formula; space group; functional; result; lab value
rock-salt lanthanum arsenide; -; r2SCAN; "ρ 5.96 g/cm3; energy relative to competing phases -270 meV/atom; energy of cohesion 5.24 eV atom⁻¹"; cohesive energy = 1039 kJ/mol (heats of formation)
TaOs3; Pm-3m, #221; PBE; "ρ 20.57 g/cm3; energy relative to competing phases 4 meV/atom; energy of cohesion 8.47 eV atom⁻¹; total density of states (TDOS) at EF 1.07 per eV per atom"; -